Calculated properties

SrIr2Si2 in I4/mmm, tetragonal, neutral Ir self-interstitial (Ir_{i}), 25-site supercell, all Δμ = 0 relative to the elemental phases by mBEEF (remark: doubtful: it includes the strain energy of another functional's geometry) -> energy of formation 2.29 eV
Rh2AuIn in P4/mmm, tetragonal, neutral Au vacancy (VAu), 32-site supercell, all Δμ = 0 relative to the elemental phases by mBEEF (remark: doubtful: it includes the strain energy of another functional's geometry) -> energy of formation 1.80 eV
Ag3AuSe2(10-10) slab in R32, rhombohedral, 8.4 Å slab by MS-B86bl (remark: doubtful: it includes the strain energy of another functional's geometry) -> γ_surf 0.04 J/m^2
ordered InP0.25As0.75 in Pm, monoclinic, P-site Se (SeP), substituted fraction x = 1/4 by HSE06 -> computed max. energy gap near EF 0.457 eV, computed energy separation between the highest filled and lowest empty states 0.000 eV